DFT results

r²SCAN+rVV10 predicts that Cs2SrPbBr6 (cesium strontium lead bromide) (No. 123) has an effective mass of electrons of 0.30 m0.
r²SCAN+rVV10 shifted to the HSE06 gap predicts that Ga2AtBr (No. 12) has a zero-frequency electronic refractive index of 2.71, an ε_inf of 7.37, a real refractive index (589 nm) of 2.29, a Δn (long-wavelength limit) of 0.922, a birefringence Δn at 589 nm of 0.360 and a direct-transition absorption onset at α = 1 × 10⁴ cm⁻¹ of 1.17 eV.
r²SCAN+rVV10 predicts that Ba2AgZrSe5 (Cmc21) has an enthalpy of formation of -1.58 eV atom⁻¹.
DFT-HSE06 predicts that Pb2CdUO8 (lead cadmium uranium oxide) (No. 65) has a calculated band-gap energy of 2.50 eV.
DFT-r2SCAN predicts that K4BaSi3O9 (No. 40) has an E_hull of 0.0 meV atom⁻¹, a cohesion energy of 5.40 eV atom⁻¹ and a density ρ of 3.20 g cm⁻³.
r²SCAN+rVV10 predicts that RbAuSe3 (rubidium gold selenide) (No. 15) has an average volume per atom of 29.6 Å³ per atom.
DFT-r2SCAN gives La3NbO4Se2F2 (Pnma) a mean Bader effective charge Q_B of La of 2.13 e, a mean Bader effective charge Q_B of Nb of 2.77 e, a mean Bader effective charge Q_B of O of -1.26 e, a mean Bader effective charge Q_B of Se of -1.24 e and a mean Bader effective charge Q_B of F of -0.82 e.
r²SCAN+U gives AcFePtO6 (actinium iron platinum oxide) (No. 149) an average spin moment m_s per Fe site including the moments it induces of 3 μB.
DFT-r2SCAN predicts that HfZrTi2As2 (hafnium zirconium titanium arsenide) (No. 107) has a calculated band gap including spin-orbit coupling of 0.00 eV.
DFT-r2SCAN gives Rb2Ni2NpS4 (C2/m) a net magnetic moment μ of 0.11 μB per atom.
DFT-r2SCAN predicts that Sc6MnPd5 intermetallic (No. 71) has a mean Bader atomic volume of scandium of 11.2 Å^3, a mean Bader atomic volume of manganese of 20.6 Å^3 and a mean Bader atomic volume of palladium of 26.1 Å^3.
r²SCAN shifted to the HSE06 gap predicts that In(NO3)3 (Cc) has a direct-transition absorption onset at α = 1 × 10⁴ cm⁻¹ of 5.45 eV, a calculated E_onset − E_g of 0.15 eV, a direct-transition absorption onset at α = 10 × 10⁴ cm⁻¹ of 6.49 eV, a direct-transition absorption coefficient α(589 nm) of 0.00 per μm and an ideal solar cell efficiency η (thickness L = 0.5 μm, direct absorption) of 0.0 %.
r²SCAN+U gives Sr3Mn2MoO9 (strontium manganese molybdenum oxide) (No. 164) a Mo–O nearest-neighbor distance of 1.91 angstrom, a Mn–O nearest-neighbor distance of 1.94 angstrom and a Sr–O nearest-neighbor distance of 2.69 angstrom.
DFT-r2SCAN gives Mn2Ni4GaAl intermetallic (No. 123) a Mn–Ni nearest-neighbor distance of 2.50 angstrom, a Ni–Al nearest-neighbor distance of 2.50 angstrom and a Ni–Ga nearest-neighbor distance of 2.51 angstrom.
r²SCAN+U predicts that Ba2CuIrO6 (barium copper iridium oxide) (No. 139) has a mean Bader effective charge Q_B of Ba of 1.61 e, a mean Bader effective charge Q_B of Cu of 1.31 e, a mean Bader effective charge Q_B of Ir of 2.21 e and a mean Bader effective charge Q_B of O of -1.12 e.
DFT-r2SCAN predicts that Sr3Pd2Au2Ge4 (strontium palladium gold germanide) (No. 71) has an average volume per atom of 22.8 Å³ per atom.